Compound & Space group & Method & Result \\
\hline
K2 Se2 Te1 & #36 & r2SCAN+rVV10 & selenium 4p occupation number per atom 4.8; occupied Se 4p band centre relative to the VBM -1.96 eV \\
Co1 H4 Rb1 & #12 & r2SCAN meta-GGA & energy above the convex hull 94 meV/atom; energy of cohesion 2.55 eV atom⁻¹; density ρ 3.35 g/cc \\
Ra₂Cu₂CmNbO₈ & #123 & r2SCAN meta-GGA & minimum Nb–O interatomic distance 1.97 Å; minimum Cu–O interatomic distance 1.99 Å; Cm–O nearest-neighbor distance 2.49 Å; minimum Ra–O interatomic distance 2.85 Å \\
Bi2 Np1 Se6 Tl3 & #12 & r2SCAN+rVV10 & m_e* 0.25 m0 \\